Computed values

heavily doped GaAs (F-43m) with 3.12% substitution of Ga by Mg ([Mg] = 6.9×10²⁰ cm⁻³), periodic neutral impurities, r2SCAN lattice of the undoped host
functional: r²SCAN
remark: not checked against measurements
calculated band gap change due to dopant-induced lattice strain alone: -0.037 eV

crystalline GaAs (F-43m) containing 6.25 Si_Ga impurities per hundred Ga sites (1.4×10²¹ cm⁻³), periodic neutral impurities, r2SCAN lattice of the undoped host
functional: r²SCAN
remark: not checked against measurements; rough, as the carriers share unlike valleys
calculated band gap change due to dopant-induced lattice strain alone: -0.043 eV